Relaxed structures from a DFT study of one impact of a neutral 50 eV Ar atom on β-Si3N4(0001) with 6.0 F and 6.0 NH per nm²; incident along the normal, on a line that passes 0.15 Å from H 0.7 Å above the top and 0.52 Å from N 0.2 Å below the top

They can include metastable forms, forms that only their symmetry keeps from distorting, and reference structures, such as a clean host or a free molecule. Many lattices were held, and may come from another functional. Learned potentials proposed many of the starting structures, and made any amorphous part.

A slab after an impact (9 F, 26 H, 60 N and 45 Si atoms, net moment 1 μB), relaxed in r2SCAN with the first 60 atoms held:
140
Lattice="-6.5791 11.3953 0 -13.1581 0 0 0 0 22.3" pbc="T T F"
H -2.251 0.976 2
H -6.299 1.361 2
H -11.187 1.461 2
H -8.83 4.775 2
H -12.878 5.159 2
H -4.608 5.26 2
H -15.409 8.573 2
H -6.299 8.957 2
H -11.187 9.058 2
H -8.612 1.866 2.36
H -13.816 2.727 2.36
H -3.89 3.005 2.359
H -15.191 5.664 2.36
H -7.236 6.525 2.36
H -10.469 6.803 2.359
H -8.612 9.463 2.36
H -13.816 10.323 2.36
H -17.048 10.602 2.359
N -4.386 0 3.197
Si -2.672 0.212 3.197
Si -5.427 1.379 3.197
Si -11.638 2.207 3.197
N -13.362 2.392 3.197
N -8.549 2.426 3.197
N -4.406 2.779 3.197
N -10.965 3.798 3.197
Si -9.251 4.011 3.197
Si -12.006 5.177 3.197
Si -5.059 6.006 3.197
N -15.128 6.225 3.197
N -6.782 6.191 3.197
N -10.985 6.577 3.197
N -4.386 7.597 3.197
Si -15.83 7.809 3.197
Si -5.427 8.975 3.197
Si -11.638 9.804 3.197
N -13.362 9.989 3.197
N -8.549 10.023 3.197
N -17.564 10.375 3.197
N -8.772 0 4.649
N -2.173 1.02 4.649
N -11.188 1.372 4.649
N -6.376 1.406 4.649
Si -8.099 1.591 4.649
Si -14.31 2.42 4.649
Si -3.908 3.586 4.649
N -2.193 3.799 4.649
N -8.752 4.818 4.649
N -12.955 5.205 4.649
N -4.609 5.171 4.649
Si -14.678 5.389 4.649
Si -7.731 6.218 4.649
Si -10.487 7.384 4.649
N -8.772 7.597 4.649
N -15.331 8.617 4.649
N -11.188 8.969 4.649
N -6.376 9.003 4.649
Si -8.099 9.188 4.649
Si -14.31 10.017 4.649
Si -17.066 11.183 4.649
N -4.388 -0.001 6.105
Si -2.671 0.202 6.094
Si -5.422 1.384 6.095
Si -11.651 2.203 6.098
N -13.379 2.382 6.107
N -8.535 2.409 6.111
N -4.41 2.797 6.107
N -10.964 3.791 6.107
Si -9.246 3.995 6.094
Si -11.997 5.179 6.093
Si -5.067 6.01 6.094
N -15.113 6.218 6.108
N -6.797 6.184 6.108
N -10.982 6.59 6.105
N -4.39 7.601 6.111
Si -15.831 7.801 6.094
Si -5.417 8.993 6.097
Si -11.646 9.806 6.094
N -13.377 9.975 6.107
N -8.535 10.011 6.11
N -17.559 10.395 6.09
N -2.215 1.029 7.541
N -6.368 1.361 7.544
N -8.78 4.815 7.543
N -12.94 5.165 7.54
N -4.577 5.203 7.544
N -15.377 8.625 7.548
N -11.157 8.995 7.541
N -11.176 1.383 7.551
Si -8.083 1.58 7.579
Si -14.324 2.405 7.573
Si -3.915 3.603 7.572
Si -14.655 5.384 7.571
Si -7.741 6.196 7.574
Si -10.493 7.397 7.571
N -6.366 8.979 7.557
Si -8.092 9.182 7.578
Si -14.318 9.994 7.573
Si -17.071 11.188 7.571
N -2.195 3.799 7.672
N -8.771 7.589 7.677
N -15.354 11.381 7.685
N -13.31 2.35 8.948
N -4.483 2.752 8.946
N -6.715 6.151 8.946
N -11.054 6.545 8.944
N -13.302 9.938 8.946
N -17.701 10.367 8.923
Si -2.693 0.225 8.988
Si -5.427 1.348 8.99
Si -11.623 2.207 9.004
N -8.542 2.485 8.958
Si -9.273 4.012 8.986
Si -12.001 5.143 8.984
Si -5.029 6.017 8.99
N -15.094 6.295 8.955
Si -15.83 7.815 8.998
Si -5.416 8.926 9.008
Si -11.616 9.813 8.987
N -8.54 10.094 8.952
N -10.963 3.789 9.117
N -17.521 7.59 9.143
N -10.963 11.391 9.124
H -8.577 1.936 9.815
H -13.782 2.57 9.822
H -4.111 3.093 9.83
H -15.041 5.775 9.828
H -7.19 6.349 9.823
H -10.616 6.835 9.815
H -8.419 9.608 9.839
H -13.78 10.149 9.82
F -2.244 1.044 10.287
F -6.342 1.32 10.3
F -11.161 1.451 10.324
F -8.825 4.85 10.273
F -12.921 5.117 10.292
F -4.551 5.209 10.286
F -15.39 8.657 10.282
F -6.377 8.871 10.285
F -11.157 9.007 10.288
